Simulation summary

crystal; symmetry; functional; theoretical minimum direct energy gap [eV]
SiTeO4; Cmmm; LDA; 0.847